DFT results

## ordered ZnSe0.25S0.75 (P-43m, cubic), point defect Ge_Zn, ordered alloy
r²SCAN with HSE06 band edges results
remark: a charge may not be stable; the host's gap may be too narrow
transition level above valence band (+2/+1): 1.30 eV
transition level below conduction band (+2/+1): 1.73 eV
transition level above valence band (+1/0): 1.43 eV
transition level below conduction band (+1/0): 1.61 eV